Within PBEsol, the (100) surface of BaMnAs2O8 (C2/m) (4.0 Å film) (remark: not the ground state) is found to have a surface energy of 1.18 J m-2. A (10-10) slab of CrRh2 (P63/mmc) (6.9 Å slab) was studied in PBEsol (remark: doubtful), where its DOS within ~0.2 eV of EF equals 1.171 states/eV per atom, its spin polarization near the Fermi level equals 2.59 % and its largest on-site spin moment equals 2.037 Bohr magnetons.